Crystal	System	Method	Remark	Result
corundum (aluminum(III) oxide)	Mo on the Al site, net spin 0 μB at charge -3 and 1 μB at charge -4, in a metastable form at charge -3	HSE06	a lower electronic state was found; an unsure charge correction; such energies were too low in their lab check	vertical emission energy for radiative electron capture at charge state -3 0.61 eV; vertical photoionization energy for electron emission from charge state -4 2.75 eV; vertical transition energy for radiative hole capture, initial charge state -4 5.37 eV; E$_{abs}$ for hole photoemission to the valence band from q = -3 (vertical) 7.50 eV
beta-trisilicon tetranitride	Ta at an interstitial site, net spin 1 μB at charge 0 and 0 μB at charge -1, in a metastable form at charge -1	DD-r2SCAN	one charge is never the lowest (negative U); such values missed their lab check	vertical emission energy for radiative electron capture at charge state 0 0.52 eV; vertical photoionization energy for electron emission from charge state -1 1.49 eV; vertical transition energy for radiative hole capture, initial charge state -1 5.47 eV; E$_{abs}$ for hole photoemission to the valence band from q = 0 (vertical) 6.44 eV